HSE06@PBE gives an atomically thin sheet of HfSSe [C2/m] (3 layers thick) an ionization potential of 6.14 eV.